crystal	space group	system	method	volume per atom [Å³ per atom]
Co₆HfTaTiSi₆	#42	under an applied pressure of 5 GPa	r2SCAN meta-GGA	12.4